1. Rb₂OsF₆ (1 1 0) surface in No. 225, 12.2-Å-thick slab: r2SCAN+D3(BJ)-ATM net spin moment 0.2 μ_B/atom
2. Co₂AlSi in No. 225: HSE06 hybrid DFT (remark: doubtful: it includes the strain energy of another functional's geometry) formation energy -0.5 eV per atom
3. Cs₂NaCeCl₆ in No. 225, cesium-site barium (BaCs), substitution level 1/8: r2SCAN0 calculated energy of the lowest unoccupied state relative to the highest occupied state 0.714 eV, total spin magnetic moment of the cell 5 Bohr magnetons, largest local magnetic moment (spin contribution) 1.062 Bohr magnetons
4. VIr₃ in No. 194: MACE-MPA-0 (machine-learned potential) Voigt–Reuss–Hill shear modulus 183.7 GPa, VRH-averaged elastic modulus E 468.2 GPa, elastic constant C11 658.4 GPa, elastic constant C12 212.8 GPa, elastic constant C13 206.4 GPa, elastic constant C33 553.9 GPa
5. Ti3Mo2Pt in P4/mmm, (110) surface, 6.7 Å film: HISS electronic DOS in a window of about ±0.2 eV centered on the Fermi energy 0.774 states/eV per atom
6. ordered Ta₂W₀.₅Mo₂.₅ in No. 123: MACE-MPA-0 (machine-learned potential) min. optical phonon freq. at Γ (imag. as negative) 46.05 cm^-1
7. ordered FeSc₂Si₀.₅Ge₁.₅ in No. 8: DFT (PBEsol) net spin moment 0.0 μ_B/atom
8. Nb₃CN₂ in No. 36: r2SCAN meta-GGA lattice constant a 3.014 Å, lattice parameter b 15.65 Å, lattice constant c 5.504 Å